Computed values

## near-interfacial nitrogen vacancy in the SiO2/GaN(1-100) system, in the GaN, 0.5 Å away from interface 1
HISS results
remark: one site in one model; one charge is only metastable; the same calculation in HSE06 missed its lab check
defect transition level (-1/-2) above EV of GaN: 4.65 eV
defect transition level (-2/-3) above EV of GaN: 5.30 eV